Simulation summary

formula & symmetry & theory & remark & result \\
\hline
GeSn$_{3}$V$_{4}$ & P$\bar{4}$3m & PET-OMat-S (machine-learned potential) & not the ground state & volume per atom 28.0 A^3/atom \\
Be$_{4}$MgSe$_{4}$Te & Imm2 & mBEEF & - & calculated direct gap E$_{g}$,dir 2.420 eV \\